First-principles data

1. GaAs, Cr substitutional on Ga, charge -1, spin 2, about Cs symmetry, nucleus: As with 3 Ga at 2.41 to 2.44 Å and 1 Cr at 2.48 Å, 2.48 Å from the atom with the most spin: hybrid DFT (HSE06) (remark: the isotropic part lacks core polarization; in a test radical the isotropic part was over 25% off the all-electron value) ⁷⁵As hyperfine principal component A1 (ordered by increasing magnitude) -32.3 MHz, ⁷⁵As hyperfine principal component A2 (ordered by magnitude) -33.4 MHz, principal HFCC A(⁷⁵As), greatest in magnitude -51.1 MHz